First-principles data

DFT (r2SCAN) run on monoclinic Sn4S7Se (#8) (remark: doubtful) finished: directionally averaged hole effective mass (harmonic mean) = 0.617 m_e
DFT (PBEsol) run on orthorhombic Al2YLuO6 (#44) finished: directionally averaged hole effective mass (harmonic mean) = 1.025 m_e, G_VRH = 102.3 GPa, polycrystalline Young's modulus (Hill) = 262.2 GPa, Poisson's ratio (Hill) = 0.281, polycrystalline longitudinal elastic wave velocity vl = 6.995 km/s